Simulation summary

When a Ni-on-Zn substitution in AlZnAsSe [R3m] is calculated with r2SCAN with HSE06 band edges, the zero phonon line (hole capture at charge -1) is 1.44 eV, the relaxation energy (hole capture at charge -1) is 0.17 eV, the mean phonon energy (hole capture at charge -1) is 31 meV, the lower bound on the Huang Rhys factor (hole capture at charge -1) is 5.6, the classical barrier to nonradiative capture (hole capture at charge -1) is 2.32 eV and the emission peak if radiative (hole capture at charge -1) is 1.26 eV.
When an O-site vacancy in TmOI [P4/nmm] is calculated with r2SCAN+rVV10 with HSE06 band edges (remark: further charges may be stable), the zero phonon line (hole capture at charge 0) is 2.46 eV, the relaxation energy (hole capture at charge 0) is 0.63 eV, the mean phonon energy (hole capture at charge 0) is 38 meV, the lower bound on the Huang Rhys factor (hole capture at charge 0) is 16.3, the classical barrier to nonradiative capture (hole capture at charge 0) is 1.33 eV and the emission peak if radiative (hole capture at charge 0) is 1.83 eV.
When an O interstitial in ReLi5O6 [C2/m] is calculated with r2SCAN with HSE06 band edges, the zero phonon line (hole capture at charge 0) is 2.23 eV, the relaxation energy (hole capture at charge 0) is 1.13 eV, the mean phonon energy (hole capture at charge 0) is 75 meV, the lower bound on the Huang Rhys factor (hole capture at charge 0) is 15.1, the classical barrier to nonradiative capture (hole capture at charge 0) is 0.26 eV and the emission peak if radiative (hole capture at charge 0) is 1.09 eV.
We ran DD-RSH-CAM on an O-site vacancy in beta-TaON (remark: further charges may be stable) and found that its zero phonon line (hole capture at charge +1) is 2.44 eV, its relaxation energy (hole capture at charge +1) is 0.63 eV, its mean phonon energy (hole capture at charge +1) is 53 meV, its lower bound on the Huang Rhys factor (hole capture at charge +1) is 11.8, its classical barrier to nonradiative capture (hole capture at charge +1) is 1.30 eV and its emission peak if radiative (hole capture at charge +1) is 1.81 eV.